{"compound": "PdIr", "space_group": "P-3m1, No. 164", "system": "2:2 superlattice", "method": "DFT (PBE)", "formation energy per atom [eV atom⁻¹]": 0.08}